First-principles data

r²SCAN gives an O atom (bonded to 1 In and 2 Ga; 3.61 Å from the defect) at an O vacancy holding one H (charge -1; as H on metal; the missing O was bonded to 3 Ga; nearest metals Ga at 1.9 Å, Ga at 2.4 Å, Ga at 2.5 Å, Ga at 2.7 Å and Zn at 3.4 Å) in a-InGaZnO₄ cooled at a rate of 3 × 10¹² K/s (remark: not checked against measurements; a learned potential made the glass; it may ionize in a larger cell; metals trap two of the electrons, and in HSE06 such forms are almost never as stable as charge +1; without the cell's charged background, about 0.2 eV higher per unit of positive charge; with the core hole its sign may differ) an initial-state O 1s core-level shift (CLS) from the mean O binding energy in the defect-free film of 0.01 eV and a ΔE_B(O 1s, initial state) with respect to the same site in the defect-free cell of 0.07 eV.